## the gas-phase dissociative ionization e⁻ + TaCl4(SMe) → TaCl4 + SMe⁺ (rearranged) + 2 e⁻
ωB97M-V//ωB97X-D3(BJ) results
remark: not checked against measurements
thermochemical threshold energy at 0 K: 10.46 eV

## gas-phase dissociative ionization e⁻ + Sc(NH2)(OEt)2 → Sc(OEt)2⁺ + NH2 + 2 e⁻
r²SCAN-D4//ωB97X-D3(BJ) results
remark: not checked against measurements
thermochemical threshold energy at 0 K: 9.57 eV

## gas-phase dissociative electron attachment e⁻ + LaH(OiPr)2 → LaH(OiPr)⁻ + OiPr
r²SCAN-D4//ωB97X-D3(BJ) results
remark: not checked against measurements
thermochemical threshold energy at 0 K: 4.13 eV

## the gas-phase dissociative ionization e⁻ + Zr(NH2)2(NMe2)2 → Zr(NH2)2(NMe2) + NMe2⁺ (rearranged) + 2 e⁻
r²SCAN-D4//ωB97X-D3(BJ) results
remark: not checked against measurements
thermochemical threshold energy at 0 K: 9.45 eV

## gas-phase electron-impact dissociative ionization Cr(CO)5(PF3) + e⁻ → CO⁺ + Cr(CO)4(PF3) + 2e⁻
B2GP-PLYP-D3(BJ)//ωB97X-D3(BJ) results
remark: not checked against measurements
thermochemical threshold energy at 0 K: 16.15 eV

## the gas-phase dissociative electron attachment e⁻ + Si(nBu)Cl3 → SiCl3⁻ + nBu
CCSD(T)//ωB97X-D3(BJ) results
remark: not checked against measurements
thermochemical threshold energy at 0 K: 1.04 eV

## TiCl4⁻/TiCl4(py) DEA channel (gas phase, intact pyridine as the neutral fragment), py: pyridine
PBE0-D3(BJ)//ωB97X-D3(BJ) results
remark: not checked against measurements
thermochemical threshold energy at 0 K: -2.17 eV

## gas-phase dissociative ionization e⁻ + nacnac → CH3NC(CH3)CHC(CH3)NCH2⁺ + H + 2 e⁻, parent molecule: the neutral radical of the N,N'-dimethyl-2,4-pentanediiminato ligand
CCSD(T)//ωB97X-D3(BJ) results
remark: not checked against measurements
thermochemical threshold energy at 0 K: 9.61 eV

## gas-phase ion-pair formation e⁻ + Ti(vinyl)(NMe2)3 → Ti(NMe2)3⁺ + C2H3⁻ + e⁻
r²SCAN-D4//ωB97X-D3(BJ) results
remark: not checked against measurements
thermochemical threshold energy at 0 K: 8.04 eV

## gas-phase ion-pair formation e⁻ + Hf(NMe2)3(NSi2H6) → Hf(NMe2)2(NSi2H6)⁺ (rearranged) + NMe2⁻ + e⁻
ωB97M-V//ωB97X-D3(BJ) results
remark: not checked against measurements
thermochemical threshold energy at 0 K: 8.72 eV

## gas-phase dissociative ionization e⁻ + SbH(NEtMe)2 → Sb(NEtMe)2 + H⁺ + 2 e⁻
ωB97M-V//ωB97X-D3(BJ) results
remark: not checked against measurements
thermochemical threshold energy at 0 K: 16.16 eV

## the gas-phase dissociative ionization e⁻ + Fe(CO)3(PH3) → Fe(CO)2(PH3)⁺ + CO + 2 e⁻
CCSD(T)//ωB97X-D3(BJ) results
remark: not checked against measurements; some of this molecule's thresholds have a large triples correction; a ground state's spin is unsure; spin-contaminated
thermochemical threshold energy at 0 K: 8.12 eV

## the gas-phase dissociative electron attachment e⁻ + Rh(iPr-amd)(C2H4) → Rh(C2H4)⁻ + iPr-amd, iPr-amd: N,N'-diisopropylacetamidinato
r²SCAN-D4//ωB97X-D3(BJ) results
remark: not checked against measurements
thermochemical threshold energy at 0 K: 2.58 eV

## gas-phase dissociative ionization e⁻ + MoCl(NCMe)2 → MoCl(NCMe)⁺ + MeCN + 2 e⁻, NCMe: acetonitrile
B2GP-PLYP-D3(BJ)//ωB97X-D3(BJ) results
remark: not checked against measurements
thermochemical threshold energy at 0 K: 8.92 eV

## gas-phase dissociative ionization e⁻ + SbCl3(OMe2) → SbCl2(OMe2) + Cl⁺ + 2 e⁻
ωB97M-V//ωB97X-D3(BJ) results
remark: not checked against measurements
thermochemical threshold energy at 0 K: 16.40 eV

## gas-phase ion-pair formation e⁻ + V(vinyl)4 → V(vinyl)3⁺ (rearranged) + C2H3⁻ + e⁻
ωB97M-V//ωB97X-D3(BJ) results
remark: not checked against measurements
thermochemical threshold energy at 0 K: 8.00 eV